Simulation summary

the study of adsorption in BEEF-vdW (on RPBE's structures) run on Zr6Pb2O (P4/mnc), (101) slab finished: spread of the adsorption energy of H over BEEF-vdW's ensemble = 0.08 eV
DFT-r2SCAN run on cubic Laves phase LaAl2 (Fd-3m) finished: volume = 22 Å³/atom
DFT-r2SCAN run on Mg5Pd2 (P63/mmc), (10-11) slab finished: surface energy = 1.0 J/m2
DFT-r2SCAN run on TaSn2 (Fddd), (011) slab finished: work function = 4.2 eV